First-principles data

Within r2SCAN, monoclinic BaSr2Fe2Si4O14 (C2, monoclinic) is found to have a density of 4.299 g/cm³, a mean distance to the nearest neighbour of 1.779 Å, a lattice constant a of 14.59 Å, a lattice constant b of 7.863 Å, a lattice constant c of 5.126 Å and a β of the conventional cell of 92.22 °.
orthorhombic Pd5AuCu8 (Amm2, orthorhombic) was studied in r2SCAN, where its density equals 11.14 g/cm³, its mean distance to the nearest neighbour equals 2.514 Å, its lattice constant a equals 4.049 Å, its lattice constant b equals 4.052 Å, its lattice constant c equals 22.49 Å and its mean distance from Au to its 13 nearest neighbours equals 2.794 Å.
orthorhombic Cs2MgBrCl3 (Immm, orthorhombic) was studied in HSE06, where its density equals 3.350 g/cm³, its mean distance to the nearest neighbour equals 2.830 Å, its lattice constant a equals 5.137 Å, its lattice constant b equals 5.396 Å, its lattice constant c equals 17.03 Å and its mean distance from Cl to its nearest neighbour equals 2.518 Å.
Within r2SCAN, tetragonal Mn4AlZn3 (I4/mmm, tetragonal) is found to have a density of 6.660 g/cm³, a mean distance to the nearest neighbour of 2.668 Å, a lattice constant a of 5.493 Å, a lattice constant c of 7.318 Å, a mean distance from Al to its 12 nearest neighbours of 2.694 Å and a mean distance from Zn to its 12 nearest neighbours of 2.694 Å.
Within r2SCAN, monoclinic Zn3Hg5Se4Te4 (Cm, monoclinic) is found to have a density of 7.053 g/cm³, a mean distance to the nearest neighbour of 2.589 Å, a lattice constant a of 15.19 Å, a lattice constant b of 8.711 Å, a lattice constant c of 7.208 Å and a β of the conventional cell of 90.14 °.
tetragonal Ru2Ni7PtPd2 (I4mm, tetragonal) was studied in PBEsol, where its density equals 11.74 g/cm³, its mean distance to the nearest neighbour equals 2.515 Å, its lattice constant a equals 3.676 Å, its lattice constant c equals 21.36 Å, its mean distance from Pt to its 12 nearest neighbours equals 2.597 Å and its mean distance from Ni to its 12 nearest neighbours equals 2.558 Å.
Within r2SCAN, cubic Sr4PoS3 (Pm-3m, cubic) is found to have a density of 4.385 g/cm³, a mean distance to the nearest neighbour of 3.143 Å, a lattice constant a of 6.285 Å, a mean distance from Po to its 6 nearest neighbours of 3.143 Å and a mean distance from S to its 6 nearest neighbours of 3.143 Å.
Within PBEsol, triclinic Au4C6Se3S3 (P1, triclinic) is found to have a density of 6.802 g/cm³, a mean distance to the nearest neighbour of 1.814 Å, a lattice constant a of 4.414 Å, a lattice constant b of 8.469 Å, a lattice constant c of 9.000 Å and a mean distance from S to its nearest neighbour of 1.775 Å.
monoclinic ordered In0.5Al0.5Se (C2/m, monoclinic) was studied in r2SCAN, where its density equals 4.247 g/cm³, its mean distance to the nearest neighbour equals 2.500 Å, its lattice constant a equals 11.15 Å, its lattice constant b equals 5.997 Å, its lattice constant c equals 7.021 Å and its β of the conventional cell equals 93.09 °.
Within HSE06, Al4Zr2TiO12 (R-3) is found to have a density of 4.640 g/cm³, a mean distance to the nearest neighbour of 1.892 Å, a lattice constant a of 4.986 Å, a lattice constant c of 26.44 Å, a mean distance from Ti to its 6 nearest neighbours of 1.975 Å and a mean distance from Zr to its 6 nearest neighbours of 2.093 Å.
Within HSE06, monoclinic RbKGe2H6 (Pm, monoclinic) is found to have a density of 2.484 g/cm³, a mean distance to the nearest neighbour of 1.876 Å, a lattice constant a of 4.920 Å, a lattice constant b of 5.570 Å, a lattice constant c of 7.166 Å and a β of the conventional cell of 110.1 °.
Within r2SCAN, tetragonal Zr2Ni2Li (P4/mbm, tetragonal) is found to have a density of 6.122 g/cm³, a mean distance to the nearest neighbour of 2.678 Å, a lattice constant a of 7.264 Å, a lattice constant c of 3.154 Å and a mean distance from Li to its 14 nearest neighbours of 3.058 Å.